Computed values

MS-PBEl gives Sc2InSe in R-3m a computed band gap of 0.00 eV.
DD-RSH-CAM gives HgCs2Rb2P2 in R-3m a computed band gap of 1.85 eV.
DD-r²SCANH+SOC predicts that NbNaOCl4 in C2 has a computed band gap of 4.65 eV.
LDA predicts that ZrSi2C3 in Imm2 (-3.6% biaxial strain in the (100) plane) (remark: doubtful: the gap is so narrow that the bands may be crossed or inverted) has a computed band gap of 0.09 eV.